Compound  Space group  Method  Formation energy [eV/atom]
cubic intermetallic AuTl3  #223  DFT (PBEsol)  0.09